Computed values

Formula & Symmetry & Theory & Net moment [μB per atom] \\
\hline
trigonal hafnium vanadium sulfide HfVS4 & P-3m1 & r²SCAN+rVV10 & 0.2 \\